DFT results

[HSE06 + spin-orbit coupling] tetragonal Zn₂SnS₄ (space group I4̄2m), p-type transport: thermoelectric power (TEP) at 300 K with doping of 1e+18 per cubic centimetre = 594 uV/K, thermoelectric power (TEP) at 300 K with doping of 1e+19 per cubic centimetre = 399 uV/K, thermoelectric power (TEP) at 300 K with doping of 1e+20 per cubic centimetre = 218 uV/K, thermoelectric power (TEP) at 300 K with doping of 1e+21 per cubic centimetre = 83 uV/K
[HSE06 + spin-orbit coupling] monoclinic Sr₃Ca₂Si₂N₆ (space group C2/c), p-type transport: thermoelectric power (TEP) at 300 K with doping of 1e+18 per cubic centimetre = 560 uV/K, thermoelectric power (TEP) at 300 K with doping of 1e+19 per cubic centimetre = 363 uV/K, thermoelectric power (TEP) at 300 K with doping of 1e+20 per cubic centimetre = 175 uV/K, thermoelectric power (TEP) at 300 K with doping of 1e+21 per cubic centimetre = 60 uV/K
[r2SCAN + spin-orbit coupling] orthorhombic ZrGeTe₃Se (space group Cmc2₁), conduction electrons (remark: The undoped crystal's own electrons and holes change the coefficient by 10 μV/K or more up to 10¹⁸ per cm³ at 600 K and up to 10¹⁹ at 900 K, and the second set's often at heavier doping and lower temperature too. Those values hang on the gap, and on giving electrons and holes the same relaxation time. r2SCAN usually makes a gap too narrow. HSE06 gives these bands a gap of 0.84 eV): thermoelectric power (TEP) at 300 K with doping of 1e+18 per cubic centimetre = -503 uV/K, thermoelectric power (TEP) at 300 K with doping of 1e+19 per cubic centimetre = -308 uV/K, thermoelectric power (TEP) at 300 K with doping of 1e+20 per cubic centimetre = -138 uV/K, thermoelectric power (TEP) at 300 K with doping of 1e+21 per cubic centimetre = -33 uV/K
[HSE06 + spin-orbit coupling] rhombohedral Ba₂ZnTeO₆ (space group R3̄m), p-type transport: thermoelectric power (TEP) at 300 K with doping of 1e+18 per cubic centimetre = 728 uV/K, thermoelectric power (TEP) at 300 K with doping of 1e+19 per cubic centimetre = 529 uV/K, thermoelectric power (TEP) at 300 K with doping of 1e+20 per cubic centimetre = 332 uV/K, thermoelectric power (TEP) at 300 K with doping of 1e+21 per cubic centimetre = 139 uV/K
[HSE06 + spin-orbit coupling] layered perovskite K₂ZnF₄, conduction electrons: thermoelectric power (TEP) at 300 K with doping of 1e+18 per cubic centimetre = -410 uV/K, thermoelectric power (TEP) at 300 K with doping of 1e+19 per cubic centimetre = -218 uV/K, thermoelectric power (TEP) at 300 K with doping of 1e+20 per cubic centimetre = -71 uV/K
[HSE06 + spin-orbit coupling] cubic Zn₄B₆O₁₂S (space group I4̄3m), conduction electrons: thermoelectric power (TEP) at 300 K with doping of 1e+18 per cubic centimetre = -407 uV/K, thermoelectric power (TEP) at 300 K with doping of 1e+19 per cubic centimetre = -216 uV/K, thermoelectric power (TEP) at 300 K with doping of 1e+20 per cubic centimetre = -71 uV/K
[HSE06 + spin-orbit coupling] NaCl-type LaBi, conduction electrons: thermoelectric power (TEP) at 300 K with doping of 1e+18 per cubic centimetre = -10 uV/K, thermoelectric power (TEP) at 300 K with doping of 1e+19 per cubic centimetre = -10 uV/K, thermoelectric power (TEP) at 300 K with doping of 1e+20 per cubic centimetre = -11 uV/K, thermoelectric power (TEP) at 300 K with doping of 1e+21 per cubic centimetre = -12 uV/K
[HSE06 + spin-orbit coupling] tetragonal La₂MgO₄ (space group I4/mmm), p-type transport: thermoelectric power (TEP) at 300 K with doping of 1e+18 per cubic centimetre = 683 uV/K, thermoelectric power (TEP) at 300 K with doping of 1e+19 per cubic centimetre = 484 uV/K, thermoelectric power (TEP) at 300 K with doping of 1e+20 per cubic centimetre = 286 uV/K, thermoelectric power (TEP) at 300 K with doping of 1e+21 per cubic centimetre = 95 uV/K
[HSE06 + spin-orbit coupling] CaRh2B2 (space group Fddd), holes: thermoelectric power (TEP) at 300 K with doping of 1e+18 per cubic centimetre = 3 uV/K, thermoelectric power (TEP) at 300 K with doping of 1e+19 per cubic centimetre = 3 uV/K, thermoelectric power (TEP) at 300 K with doping of 1e+20 per cubic centimetre = 3 uV/K, thermoelectric power (TEP) at 300 K with doping of 1e+21 per cubic centimetre = 9 uV/K
[r2SCAN + spin-orbit coupling] orthorhombic CsLi₂Cl₃ (space group Pbcn), p-type transport: thermoelectric power (TEP) at 300 K with doping of 1e+18 per cubic centimetre = 685 uV/K, thermoelectric power (TEP) at 300 K with doping of 1e+19 per cubic centimetre = 486 uV/K, thermoelectric power (TEP) at 300 K with doping of 1e+20 per cubic centimetre = 290 uV/K, thermoelectric power (TEP) at 300 K with doping of 1e+21 per cubic centimetre = 118 uV/K
[r2SCAN + spin-orbit coupling] monoclinic Sr(H₂PO₂)₂ (space group C2/c), p-type transport: thermoelectric power (TEP) at 300 K with doping of 1e+18 per cubic centimetre = 701 uV/K, thermoelectric power (TEP) at 300 K with doping of 1e+19 per cubic centimetre = 503 uV/K, thermoelectric power (TEP) at 300 K with doping of 1e+20 per cubic centimetre = 309 uV/K, thermoelectric power (TEP) at 300 K with doping of 1e+21 per cubic centimetre = 138 uV/K
[r2SCAN + spin-orbit coupling] Ag3Sc3ZrS8 (space group R-3m), electrons (remark: The undoped crystal's own electrons and holes change the coefficient by 10 μV/K or more up to 10¹⁸ per cm³ at 900 K, and the second set's often at heavier doping and lower temperature too. Those values hang on the gap, and on giving electrons and holes the same relaxation time. r2SCAN usually makes a gap too narrow. HSE06 gives these bands a gap of 2.13 eV): thermoelectric power (TEP) at 300 K with doping of 1e+18 per cubic centimetre = -603 uV/K, thermoelectric power (TEP) at 300 K with doping of 1e+19 per cubic centimetre = -407 uV/K, thermoelectric power (TEP) at 300 K with doping of 1e+20 per cubic centimetre = -227 uV/K, thermoelectric power (TEP) at 300 K with doping of 1e+21 per cubic centimetre = -107 uV/K